Simulation summary

Compound; Space group; Case; Method; Acceptor emission bandwidth at RT [eV]
triclinic Re3Se4Cl; P-1; As_Se; the study of a defect (r2SCAN+rVV10, along one configuration coordinate); 0.12